Simulation summary

Q: What does HSE give for CdGePSb in P1 (P1 ordered phase, 58% dissimilar pairs) (remark: doubtful: it includes the strain energy of another functional's geometry)?
A: The total-energy difference E − E(ordered I212121) is -8.774 meV atom⁻¹.

Q: What does HSE give for MgGeSbAs in Ama2 (C2 ordered phase, 58% dissimilar pairs) (remark: doubtful: it includes the strain energy of another functional's geometry)?
A: The total-energy difference E − E(ordered I212121) is 63.97 meV atom⁻¹.

Task: estimate the LDA result for KAlSeTe in Cc (remark: doubtful: it includes the strain energy of another functional's geometry).
Answer: total-energy difference E − E(ordered I212121) -13.37 meV atom⁻¹

Q: What does GGA-PBEsol give for AgInTeSe in P1 (P1 ordered phase, 58% dissimilar pairs)?
A: The total-energy difference E − E(ordered I212121) is -1.456 meV atom⁻¹.